Simulation summary

Q: What does r²SCAN+rVV10 give for FrCuMgSe2 (Cmme)?
A: The occupation n_3d per Cu atom is 9.8, the occupied Cu 3d band center relative to the valence band maximum is -1.20 eV, the occupation n_4p per Se atom is 5.2 and the occupied Se 4p band center relative to the valence band maximum is -2.24 eV.

Q: What does r²SCAN give for orthorhombic Sr6Ag5Ga (Immm)?
A: The occupation n_4d per Ag atom is 9.9, the EF-referenced center of mass of the occupied Ag 4d partial DOS is -4.88 eV, the occupation n_4s per Ga atom is 1.7, the EF-referenced center of mass of the occupied Ga 4s partial DOS is -5.66 eV, the occupation n_4p per Ga atom is 3.2 and the EF-referenced center of mass of the occupied Ga 4p partial DOS is -0.94 eV.

Q: What does r²SCAN give for orthorhombic HoRhGe (Pnma)?
A: The occupation n_4p per Ge atom is 2.9 and the EF-referenced center of mass of the occupied Ge 4p partial DOS is -3.21 eV.

Task: estimate the r²SCAN result for tetragonal La2RuAgC (P4/mmm).
Answer: occupation n_5d per La atom 2.1, EF-referenced center of mass of the occupied La 5d partial DOS -2.08 eV, occupation n_4f per La atom 0.2, EF-referenced center of mass of the occupied La 4f partial DOS -1.74 eV, occupation n_4d per Ru atom 7.1 and EF-referenced center of mass of the occupied Ru 4d partial DOS -2.11 eV

Q: What does r²SCAN+rVV10 give for monoclinic C6H5F4NO3S (P2_1/c)?
A: The occupation n_2p per N atom is 2.6, the occupied N 2p band center relative to the valence band maximum is -7.36 eV, the occupation n_3p per S atom is 1.4, the occupied S 3p band center relative to the valence band maximum is -5.65 eV, the occupation n_2p per F atom is 5.1 and the occupied F 2p band center relative to the valence band maximum is -5.55 eV.

Q: What does r²SCAN give for ScCrP (P-62m)?
A: The occupation n_3d per Sc atom is 2.0, the EF-referenced center of mass of the occupied Sc 3d partial DOS is -2.66 eV, the occupation n_3d per Cr atom is 5.2, the EF-referenced center of mass of the occupied Cr 3d partial DOS is -2.27 eV, the occupation n_3p per P atom is 3.9 and the EF-referenced center of mass of the occupied P 3p partial DOS is -4.51 eV.

Q: What does r²SCAN give for tetragonal RhIn5 (I4/mcm)?
A: The occupation n_4d per Rh atom is 8.5, the EF-referenced center of mass of the occupied Rh 4d partial DOS is -2.39 eV, the occupation n_5s per In atom is 1.1, the EF-referenced center of mass of the occupied In 5s partial DOS is -5.40 eV, the occupation n_5p per In atom is 1.9 and the EF-referenced center of mass of the occupied In 5p partial DOS is -3.51 eV.

Task: estimate the r²SCAN+U result for orthorhombic U3O6S2 (Amm2).
Answer: occupation n_3p per S atom 4.3 and occupied S 3p band center relative to the valence band maximum -1.78 eV